With WC, we obtain for CsRb₆Na₅O₁₂ in Pmm2 (remark: doubtful: it includes the strain energy of another functional's geometry) a ΔHf of -0.99 eV atom⁻¹. Calculations on the ZB indium(III) phosphide (110) surface (12.6 Å slab) with PBE0@PBE yield an IP of 5.94 eV. In experiments on it, the ionisation energy is 5.68 eV (single crystal, (110) face, photoelectric threshold).